Simulation summary

Ru(0001) with a terrace F coverage of 4.0 nm⁻², etch step *RuOF2 + *F → RuOF3(g) (the Ru is an adatom, and takes F from the terrace), periodic surface cell, 1.01 nm² in area; rev-vdW-DF2//r2SCAN+rVV10 (remark: not checked against measurements; other bonds change too; the open-shell product is less sure); reaction energy (to the separated products): 4.55 eV; desorption energy of the gaseous product: 4.49 eV; desorption energy of the gaseous product (from its lowest adsorbed form found): 4.31 eV
MoO2(C2H5)Br* dissociation into MoO2Br* and C2H5* on Mo(110); rev-vdW-DF2 (remark: this method puts whole depositions too far uphill); reaction energy (each species adsorbed separately): -0.23 eV
the reaction SiI* + H* → HI* + Si* on Si-terminated tetragonal MoSi2(112) precovered with 7.3 Si per nm², 1.24 nm² cell; rev-vdW-DF2 (remark: not checked against measurements; the surface itself rearranges; the layer rearranges into a lower form than its reference; an adsorbed state may be short-lived; the search may have missed a lower arrangement of the layer); reaction energy (each species adsorbed separately): 1.16 eV
a-SiO2 slab with 4.1 surface OH per nm², reaction O-H* + MoO2Cl2 → O-MoO2Cl* + HCl at a full inhibitor layer of butylphosphonic acid (bound by BuPO3H2 + OH* → PC4H10O3* + H2O; 3.4 per nm²), 1.45 nm² of surface per supercell; HSE06-D3(BJ)//r2SCAN+rVV10 (remark: not checked against measurements; one patch of a glass that a learned potential made; the slab has a lower form); reaction energy (from the separated reactants to the adsorbed products): 0.87 eV
reaction Ti(N(CH3)2)2(Cp)* → Ti(N(CH3)2)(Cp)* + N(CH3)2* on Al-terminated Al3Ti(110); optB88-vdW//rev-vdW-DF2 (remark: this method puts whole depositions too far uphill); reaction energy (each species adsorbed separately): -0.42 eV
reaction Ir(Cp)* → Ir* + (Cp)* on Ir(211); r2SCAN+rVV10//rev-vdW-DF2 (remark: this method puts whole depositions too far uphill); reaction energy (each species adsorbed separately): -0.06 eV
surface dissociation step Al(C2H5)2F* + * → Al(C2H5)2* + F* on Al/Co-terminated CoAl(110); rev-vdW-DF2 (remark: this method puts whole depositions too far uphill); reaction energy (each species adsorbed separately): 0.63 eV
reaction Mo((CH3)3CNH)(NH2)* → Mo((CH3)3CN)(NH2)* + H* on Mo/N-terminated β-Mo2N(001); RPBE//rev-vdW-DF2 (remark: this method puts whole depositions too far uphill; the program warned about an electronic state); reaction energy (each species adsorbed separately): -0.38 eV